With LDA, we obtain for a neutral Pd vacancy in LaPdGa3 in I-4m2 (25-atom cell, from the pure elements) a formation energy of 1.78 eV.

Calculations on a (001)-oriented surface of HfO4Zr in P21, #4 (10.5 Å film) with PBEsol yield an ionization energy of 3.82 eV.